First-principles data

HSEsol+SOC predicts that Cu2ZnSnSe3Te (space group Cm) (-1.2% biaxial strain in the (001) plane) (remark: doubtful) has a computed band gap of 0.3 eV.